Within linear response in r²SCAN, NiBe₃ (Immm, #71) (spin-orbit: if heavy) is found to have a λep of 0.33.
Within DFT-r2SCAN, Ge₃N₄ (P4̄3m, #215) (temperature: 300) is found to have a c-axis κ_lat at 300 K from first-principles Boltzmann transport (r²SCAN) of 103.34 W m-1 K-1.
Be5PoTe4 (I-4m2) was studied in r²SCAN+rVV10, where its compression modulus equals 59 GPa.
ThCoGe (Pnma) was studied in DFT-r2SCAN, where its maximum atomic magnetic moment μ_max equals 1.20 μ_B, its volume magnetization μ0M equals 0.19 T, its magnitude of the spin polarisation of the Fermi-level density of states equals 19 % and its lowest energy among non-FM spin configurations, referenced to FM equals 8 meV per magnetic atom.
Within r²SCAN+rVV10, for the best-conducting or the mean polarisation, InBi₉Sb₂ (P3̄m1, #164) is found to have an energy ħω_pl of the lowest plasma resonance (highest-conductivity or mean polarisation) of 5.22 eV.
Within DFT-r2SCAN, BiAuP₂S₆ (R3, #146) is found to have an atomic volume of 24.1 Å^3/atom.
Within DFT-r2SCAN, Ca2Cu9Au (Pmmm) is found to have a theoretical density of 7.70 g cm⁻³, an energy above the lowest-energy combination of other phases of 21 meV/atom, a cohesive energy per atom of 3.73 eV/atom and a density of states at the Fermi level of 0.38 per eV per atom.
Ba₂CuWO₆ (C2/m, #12) was studied in r²SCAN+U, where its compression modulus equals 110 GPa.
BaPb3Dy2Ta2O12 (P21) was studied in DFT-r2SCAN, where its theoretical density equals 9.20 g cm⁻³ and its energy above the lowest-energy combination of other phases equals 32 meV/atom.
Within r²SCAN+U, Cu₂MgO₄(105) surface (I4₁/amd, #141) (remark: may be polar) is found to have an E_surf of 1.04 J/m2.
CdBe₅Se₆ (P4̄m2, #115) (carriers: holes) was studied in a thermal average over PBEsol's bands (fitted to HSE06's, with spin-orbit coupling), where its conductivity effective mass of holes from the HSE06 band structure equals 1.000 m_0.
Cu6AlSi (Pmm2) (spin-orbit: if heavy) was studied in phonons alone in r²SCAN, at 300 K, where its phonon contribution to the electrical resistivity at 300 K at the r2SCAN level, with any spin-orbit coupling (SOC) correction included equals 6.26 micro-ohm cm and its r2SCAN electron mean free path at 300 K, including any spin-orbit correction equals 15.3 nm.